Simulation summary

According to r²SCAN, HfCo₃ (No. 166) has a mean atomic volume of 13.0 Å3/atom. At the r2SCAN+U level, CdMn₇In₁₆O₃₂ (No. 5) shows a formation energy per atom of -1.89 eV per atom. At the r²SCAN level, Al₆N₅ (No. 156) shows a magnetization M of 0.00 Bohr magnetons per atom. According to r2SCAN+rVV10, IrSi₂ (No. 225) has a bulk modulus of 203 GPa.